DFT results

bare (111)-oriented bixbyite In2O3 surface, etch step CH3Cl(g) → CH3 (on 1 O) + Cl (on 2 In) (CH3Cl breaking its C-Cl bond), lateral cell size: 1.78 nm² by RPBE//r²SCAN+rVV10 (remark: not checked against measurements) -> adsorption energy before reaction (negative if bound) -0.10 eV, reaction energy (from the separated reactants to the product) -1.04 eV
hydroxylated monoclinic ZrO2(001), with 7.5 bridging OH per nm², etch step *Zr + *OH + HF(g) → *Zr-F + H2O(g) (HF turning OH into H2O), 1.07 nm² cell by HSE06-D3(BJ)//r²SCAN+rVV10 (remark: not checked against measurements) -> adsorption energy before reaction (negative if bound) -0.48 eV, reaction energy (from the separated reactants to the separated products) -0.27 eV, reaction energy (from the separated reactants to the adsorbed products, before desorption) -0.82 eV
Cl-covered Si(001)-2×1, reaction BH3(g) + Cl* → BH2* + HCl(g) (exchange with a surface group; the two bonds swap partners) at a surface Si atom, 2.36 nm² cell by RPBE//r²SCAN+rVV10 (remark: not checked against measurements) -> adsorption energy before reaction (negative if bound) 0.11 eV, reaction energy (from the separated reactants to the separated products) 0.62 eV, reaction energy (from the separated reactants to the adsorbed products, before desorption) 0.79 eV, desorption energy of the gaseous product -0.17 eV
monolayer MoS2, with one top S in 16 missing, etch step NF3(g) → F (on 2 Mo) + NF2 (near the surface, with no covalent bond to it) (NF3 breaking its N-F bond), 1.40 nm² cell by r²SCAN+rVV10 (remark: not checked against measurements) -> adsorption energy before reaction (negative if bound) -0.22 eV
a-Si3N4 (4.3 F nm⁻², 4.3 NH nm⁻²), etch step (*N)2SiF2 + COF2(g) → (*N)SiF3 + *N(COF) (COF2 breaking the Si-N back bond; once the site has reacted with 1 HF), Si site, starting coordination 2 F (1.58, 1.58 Å) + 2 N (1.72, 1.74 Å), rupture of the 1.72 Å bond, lateral cell area 1.16 nm² by rev-vdW-DF2//r²SCAN+rVV10 (remark: not checked against measurements; one patch of a glass that a learned potential made; one site of one small amorphous model; the surface is metastable, as it has a lower form) -> adsorption energy before reaction (negative if bound) -0.38 eV, reaction energy (from the separated reactants to the product, at the best site found) -1.45 eV
Cu(111) clean surface, reaction BCl3 → BCl2* + Cl* (dissociative adsorption), 0.88 nm² simulation cell by RPBE//r²SCAN+rVV10 (remark: not checked against measurements) -> adsorption energy before reaction (negative if bound) 0.83 eV, reaction energy (from the separated reactants to the product) 0.65 eV, reaction energy (from the separated reactants to the product, at the best site found) 0.57 eV
Cl/Ge(111), reaction SiH4(g) + Cl* → SiH3* + HCl(g) (exchange with a surface group; the two bonds swap partners) at a surface Ge atom, 1.25 nm² simulation cell by HSE06-D3(BJ)//r²SCAN+rVV10 with a CCSD(T) cluster correction (remark: not checked against measurements) -> adsorption energy before reaction (negative if bound) -0.17 eV, reaction energy (from the separated reactants to the separated products) 0.05 eV, reaction energy (from the separated reactants to the adsorbed products, before desorption) -0.13 eV, desorption energy of the gaseous product 0.18 eV
bare (010) face of alpha-phase MoO3, ligand transfer O* + SiF4 → O-SiF3* + F*, which hands F to a top Mo atom (originally bonded to 6 O), in-plane supercell area: 1.29 nm2 by rev-vdW-DF2//r²SCAN+rVV10 (remark: not checked against measurements; the slab may be too thin) -> adsorption energy before reaction (negative if bound) -0.18 eV, reaction energy (from the separated reactants to the product) 0.68 eV
α-quartz SiO2(0001) with 9.7 F per nm², etch step (*O)2SiF2 + CH3F(g) → (*O)SiF3 + *OCH3 (CH3F breaking the Si-O back bond), 1.44 nm² cell by HSE06-D3(BJ)//r²SCAN+rVV10 with a CCSD(T) cluster correction (remark: not checked against measurements) -> adsorption energy before reaction (negative if bound) -0.18 eV, reaction energy (from the separated reactants to the product) 0.47 eV
clean Ge(001) 2×1, reaction BH3(g) → BH2* + H* (dissociative adsorption; BH2 goes to the Ge atom and H to the Si atom) at the two atoms of one dimer (bare Ge and bare Si), 2.56 nm² simulation cell by RPBE//r²SCAN+rVV10 (remark: not checked against measurements) -> adsorption energy before reaction (negative if bound) -1.19 eV
GaN(0001), with three Cl for every four top Ga atoms, etch step *GaCl + HCl(g) → *GaCl-Cl + H (on 1 N) (HCl splitting its H-Cl bond), at a site where one N atom starts bonded to Ga at 1.93, Ga at 1.94, Ga at 1.95, Ga at 1.98 Å, 1.05 nm² cell by HSE06-D3(BJ)//r²SCAN+rVV10 (remark: not checked against measurements; the polar slab has an unscreened field) -> adsorption energy before reaction (negative if bound) -0.22 eV, reaction energy (from the separated reactants to the product) 0.77 eV
bare amorphous HfO2, ligand transfer O* + Hacac → O-H* + acac*, which hands acac to a top Hf atom (originally bonded to 5 O), 1.19 nm² cell by r²SCAN+rVV10 (remark: not checked against measurements; one patch of a glass that a learned potential made) -> adsorption energy before reaction (negative if bound) -1.93 eV, reaction energy (from the separated reactants to the product) -3.16 eV
clean GaAs(110), reaction PH3(g) → PH2* + H* (dissociative adsorption; PH2 goes to the Ga atom and H to the As atom) at two bonded surface atoms (bare Ga and bare As), 1.35 nm² cell by ωB97M-V//r²SCAN+rVV10 (remark: not checked against measurements) -> adsorption energy before reaction (negative if bound) -0.78 eV, reaction energy (from the separated reactants to the product) -0.55 eV
bare a-InGaZnO4, etch step *ZnF + HF(g) → *ZnF-F + H (on 1 O) (HF splitting its H-F bond; once the site has reacted with 1 HF), at a site with one Zn that starts bonded to F at 1.96, O at 1.96, O at 1.98 and O at 2.04 Å, 1.16 nm² cell by HSE06-D3(BJ)//r²SCAN+rVV10 (remark: not checked against measurements; one patch of a glass that a learned potential made; the reference surface relaxed to a lower form) -> adsorption energy before reaction (negative if bound) -0.87 eV, reaction energy (from the separated reactants to the product) -0.72 eV
AlF3 (amorphous), ligand transfer F* + Si(CH3)4 → CH3* + SiF(CH3)3, which hands CH3 to a top Al atom (originally bonded to 5 F), in-plane supercell area: 1.39 nm2 by HSE06-D3(BJ)//r²SCAN+rVV10 (remark: not checked against measurements; one site of one small amorphous model) -> adsorption energy before reaction (negative if bound) -0.71 eV, reaction energy (from the separated reactants to the separated products) 0.24 eV, reaction energy (from the separated reactants to the adsorbed products, before desorption) -0.07 eV, desorption energy of the gaseous product 0.31 eV
amorphous Ta2O5 surface with an OH density of 4.7 nm⁻², reaction O-H* + AlMe3 → O-AlMe2* + CH4 (first ligand exchange), 1.27 nm² simulation cell by HSE06-D3(BJ)//r²SCAN+rVV10 (remark: not checked against measurements; one patch of a glass that a learned potential made) -> adsorption energy before reaction (negative if bound) -1.89 eV, reaction energy (from the separated reactants to the separated products) -2.92 eV, reaction energy (from the separated reactants to the separated products, at the best site found) -3.31 eV, reaction energy (from the separated reactants to the adsorbed products, before desorption) -3.14 eV, desorption energy of the gaseous product 0.22 eV
clean Si(001)-(2×1) with one subsurface C atom just below the reaction site, reaction SiH4(g) → SiH3* + H* (dissociative adsorption) at the two atoms of one dimer (bare Si and bare Si), 2.36 nm² simulation cell by rev-vdW-DF2//r²SCAN+rVV10 (remark: not checked against measurements) -> adsorption energy before reaction (negative if bound) -0.36 eV, reaction energy (from the separated reactants to the product) -2.20 eV
hydroxylated bixbyite Y2O3(111), with 3.1 bridging OH per nm², reaction OH* + EtSH → SEt* + H2O (surface group's replacement), 1.94 nm² cell by HSE06-D3(BJ)//r²SCAN+rVV10 (remark: not checked against measurements) -> adsorption energy before reaction (negative if bound) -0.99 eV
MgO(100) clean surface, reaction SiMe3(NMe2) → SiMe3* + NMe2* (dissociative adsorption), 1.41 nm² simulation cell by HSE06-D3(BJ)//r²SCAN+rVV10 (remark: not checked against measurements) -> adsorption energy before reaction (negative if bound) -1.13 eV, reaction energy (from the separated reactants to the product) -0.07 eV
pristine AlN(10-10), etch step Br2(g) → Br (on 1 Al and 1 N) + Br (on 1 Al) (Br2 breaking its Br-Br bond), lateral cell size: 0.93 nm² by r²SCAN+rVV10 (remark: not checked against measurements) -> adsorption energy before reaction (negative if bound) -1.59 eV, reaction energy (from the separated reactants to the product) -2.74 eV